Computed values

At the PBEsol level, Se_Br in tetragonal Cs2SnBr2Cl4 (I4/mmm, #139) (sublattice concentration 1/8) shows a total spin moment per cell of 1 μB and a highest spin magnetic moment among all atomic sites of 0.483 μB.
At the HSE06 level, the (0 1 0) surface plane of orthorhombic Sr2SiO4 (distrontium silicate) (Fddd, #70) (d_slab = 7.6 Å) shows an electron affinity of 2.33 eV.
At the PBEsol level, Vac_Tl (q = 0) in rhombohedral TlO3Cl (R3m, #160) (35-atom simulation cell, with respect to the elemental phases) shows a formation enthalpy of 2.71 eV.
At the PBEsol level, a neutral C vacancy in Ti3Nb2CN4 (I4mm) (50-atom cell, from the pure elements) shows a formation enthalpy of 0.22 eV.
According to SOGGA, monoclinic Ni3Te2Se4(1 1 0) surface (C2/m, #12) (d_slab = 10.8 Å) has a work function Φ of 5.11 eV.
According to PBEsol, rhombohedral LaZnPS(11-20) surface (R-3m, #166) (d_slab = 4.3 Å) has a theoretical VBM–CBM gap of 1.76 eV.
At the PBEsol level, Zn_Ag in cubic La-Pt-Ag compound LaPt4Ag (F-43m, #216) (sublattice concentration 1/8) shows an energy of substitution of -0.36 eV.
At the r2SCAN level, Cu_i (q = 0) in monoclinic WP2 (tungsten diphosphide) (C2/m, #12) (supercell of 36 atoms) shows a maximum host-atom displacement Δr_max of 0.274 Å.
At the HSE06 level, monoclinic Zn-Al compound ZnAl3(0 1 0) surface (C2/m, #12) (d_slab = 5.6 Å) (remark: doubtful: it includes the strain energy of another functional's geometry) shows an E_surf of 0.91 J/m2.
According to GW (G0W0@r2SCAN), monoclinic Ga4TeSeS2 (Pm, #6) has a theoretical direct gap E_g,dir of 2.134 eV.
According to r2SCAN+D4, Cd_i (q = 0) in rhombohedral Li2Cd2PSb (R3m, #160) (supercell of 24 atoms) has a theoretical highest occupied to lowest unoccupied eigenvalue gap of 0.000 eV.
At the r2SCAN level, the (100) surface of BaCaZn (P4/nmm) (9.6 Å film) shows a work function Φ of 2.71 eV.
At the r2SCAN+D3(BJ)-ATM level, Vac_Pd (q = 0) (site 1 of 2) in orthorhombic Mg-Pt-Pd compound MgPtPd4 (Cmmm, #65) (36-atom simulation cell, with respect to the elemental phases) (remark: doubtful: it includes the strain energy of another functional's geometry) shows a formation enthalpy of 1.54 eV.
At the LDA level, Pb_In in tetragonal Mg-Rh-In compound MgRh3In2 (P4/mmm, #123) (sublattice concentration 1/8) (remark: doubtful: it includes the strain energy of another functional's geometry) shows an energy of substitution of 1.23 eV.
According to PBEsol, Vac_Si (q = 0) in tetragonal Tl2HgSiTe4 (I-42m, #121) (32-atom simulation cell, with respect to the elemental phases) has a formation enthalpy of 1.92 eV.
At the AM05 level, the (110) surface of Na2AgCl3 (I4/mmm) (11.1 Å film) shows an E_surf of 0.14 J/m2.